Computed values

Crystal & Symmetry & Case & Theory & Remark & Result \\
\hline
amorphous 1:3:2 indium-gallium-zinc oxide & - & O atom (bonded to 2 Ga and 1 Zn; 3.13 Å from the defect) at an O vacancy (charge 0; the missing O was bonded to 2 Ga and 1 Zn; nearest metals Ga at 1.7 Å, Ga at 1.7 Å, Zn at 2.8 Å, Ga at 3.2 Å and Ga at 3.3 Å) & r²SCAN & not checked against measurements; a learned potential made the glass; with the core hole its sign may differ & initial-state contribution to the O 1s binding energy shift from the average over O atoms in the defect-free film 0.01 eV; defect-induced initial-state shift in the O 1s binding energy of the same atom -0.05 eV \\
OH-terminated α-Al2O3(1-102) with 4.1 terminal OH nm⁻² and 4.1 bridging OH nm⁻² & - & band of the umbrella of CH3 bonded to Si (3 modes per cell) at the reacting site after the step O-H* + SiMe3(NMe2) → O-SiMe3* + HNMe2, supercell cross-section 1.2 nm² & r2SCAN+rVV10 & such values missed their lab check in r2SCAN+rVV10; the product may have lower forms & intensity-weighted mean harmonic frequency 1255 cm^-1; harmonic band position after H → D exchange 1003 cm^-1 \\
monoclinic O2Zr & P2_1/c & platinum incorporated on the zirconium sublattice, total magnetization (μB): 1 for q = -1, 0 for q = -2, metastable minimum for q = -1 & HSE06 & one charge is never the lowest (negative U); the host also self-traps holes; such energies were too low in their lab check & vertical luminescence energy for valence-band hole capture, initial defect charge -2 1.25 eV; vertical photoionization energy for hole emission from charge state -1 3.31 eV \\
hydroxylated m-HfO2(-111) with terminal and bridging OH coverages of 2.3 and 2.3 nm⁻² & - & Cl atom (bonded to Hf of the surface; accepting an H bond from O) of reacted GeCl4 (split into Cl3Ge (on Hf and O) and Cl (on Hf)), adsorbed at a surface density of 0.76 × 10¹⁴ per cm² & HSE06 ΔSCF on r2SCAN+rVV10 geometries & its lab check passed, but had no case like this; other products may be lower & Cl 2p3/2 core ionization energy (relative to the vacuum level of the surface with no adsorbate, calibrated using one experimental peak) 202.86 eV \\
OsAl & Pm-3m & dissolved Mn, rich limits set by the pure elements or spontaneous vacancies, ignoring other compounds & RPBE on r2SCAN geometries & the same calculation in r2SCAN missed its lab check; this route is in doubt & equilibrium activation energy Q for diffusion via Os vacancies in the Os-rich limit, measured from its lowest-energy site 4.16 eV; Al-rich equilibrium activation enthalpy of diffusion via V_Os, with its most stable site as the zero of energy 3.24 eV \\
MgZnO2:F (Pmc2₁, No. 26) with F substituting for 1.56% of the O (6.6×10²⁰ cm⁻³) & - & ordered alloy, periodic array of neutral dopants, site beside 2 Mg and 2 Zn, at the undoped r2SCAN lattice, site symmetry m, no spin-orbit coupling & r²SCAN & not checked against measurements; another form is close in energy, and other methods may prefer it & valence band edge shift due to doping (lowest split component) -0.059 eV; spectral weight in the lowest-energy level arising from valence band edge splitting 29 %; shift of the second-lowest VBM sublevel (doped − undoped) 0.020 eV; share of the valence-band-edge spectral weight in the second-lowest split level 62 % \\
diffusion of the pair of substitutional Ti and a vacancy on Ni sites along the Σ5 (310)[001] symmetric tilt grain boundary in CsCl-type NiAl & - & - & r²SCAN & not checked against measurements; a path might leave an antisite behind; may depend on the cell's width; a lower path may exist & E_m along [1-30] 4.31 eV; excess migration barrier over bulk for the easiest direction -0.92 eV; migration barrier in the easiest direction minus the bulk's, plus the segregation energy -2.96 eV \\
barium and tungsten co-doped ZrO2, antipolar orthorhombic phase (Pbca), at 6.25% and 6.25% of cation sites, respectively & - & zero pressure, one Zr28Ba2W2O64 SQS & r2SCAN+rVV10 & - & volume per cation 34.45 Å^3 \\